Computed values

compound  system  functional  remark  result
low-density a-InGaZnO4 model with ρ = 5.53 g·cm⁻³  In atom (bonded to 5 O; 3.88 Å from the defect) at an O vacancy holding one H (charge +1; as H on metal; the missing O was bonded to 1 In, 1 Ga and 1 Zn; nearest metals Ga at 1.7 Å, Zn at 2.0 Å, In at 2.3 Å, Ga at 2.8 Å and Ga at 3.3 Å)  r2SCAN  such values missed their lab check, which had only other elements; a learned potential made the glass; includes a lasting rearrangement of the glass  ¹¹⁵In C_Q 215 MHz; EFG tensor asymmetry 0.86
a-InZnO (In:Zn = 1:1)  In atom (bonded to 5 O; 3.50 Å from the defect) at interstitial H (charge -1; as H on metal; nearest metals In at 1.8 Å, Zn at 1.9 Å, In at 2.5 Å, In at 2.8 Å and Zn at 2.8 Å)  LAK on r2SCAN geometries  such values missed their lab check, which had only other elements; a learned potential made the glass; usually not the lowest form at this charge  ¹¹⁵In C_Q -269 MHz
a-In2O3  In atom (bonded to 5 O at 2.05 to 2.23 Å), defect-free, quenched sample 2  r2SCAN with semicore states  such values missed their lab check, which had only other elements; a learned potential made the glass  ¹¹⁵In C_Q -146 MHz
amorphous In-Ga oxide (In:Ga = 3:1)  In atom (bonded to 6 O at 2.14 to 2.34 Å), defect-free, quenched sample 1  r2SCAN with semicore states  such values missed their lab check, which had only other elements; a learned potential made the glass  ¹¹⁵In C_Q -144 MHz
amorphous 2:1:1 indium-gallium-zinc oxide  In atom (neighbours O at 2.05, 2.06, 2.13, 2.14 and 2.20 Å; nearest metal In at 3.20 Å; 2.44 Å from the defect) at interstitial H (charge +1; as a hydroxyl; nearest metals Ga at 2.3 Å, In at 2.4 Å, Ga at 2.5 Å, Ga at 2.8 Å and In at 3.0 Å)  HSE06 on r2SCAN geometries  such values missed their lab check, which had only other elements; a learned potential made the glass; the sign means little, as η is near 1  ¹¹⁵In C_Q 122 MHz; EFG tensor asymmetry 0.89
amorphous In-Ga-Zn oxide (In:Ga:Zn = 4:2:3)  In atom (bonded to 6 O; 3.37 Å from the defect) at interstitial H (charge -1; as H on metal; nearest metals Ga at 1.6 Å, Zn at 2.0 Å, In at 2.7 Å, Zn at 3.0 Å and Zn at 3.3 Å)  HSE06 on r2SCAN geometries  such values missed their lab check, which had only other elements; a learned potential made the glass; usually not the lowest form at this charge  ¹¹⁵In C_Q -150 MHz
amorphous 3:2:1 indium-gallium-zinc oxide  In atom (neighbours O at 2.06, 2.17, 2.22, 2.24 and 2.40 Å; H at 1.80 Å; nearest metal Ga at 3.20 Å; 1.8 Å from the defect) at an O vacancy holding one H (charge +1; as H on metal; the missing O was bonded to 2 In and 2 Ga; nearest metals In at 2.0 Å, Ga at 2.3 Å, In at 2.3 Å, Ga at 2.4 Å and In at 2.9 Å)  r2SCAN  such values missed their lab check, which had only other elements; a learned potential made the glass  ¹¹⁵In C_Q -340 MHz; EFG tensor asymmetry 0.88
amorphous 10:1:1 indium-gallium-zinc oxide  In atom (bonded to 5 O; to 6 O without the defect; 2.33 Å from the defect) at an O vacancy (charge 0; the missing O was bonded to 3 In; nearest metals In at 2.0 Å, In at 2.1 Å, In at 2.3 Å, In at 2.9 Å and Zn at 3.2 Å)  LAK on r2SCAN geometries  such values missed their lab check, which had only other elements; a learned potential made the glass; it may ionize in a larger cell  ¹¹⁵In C_Q -222 MHz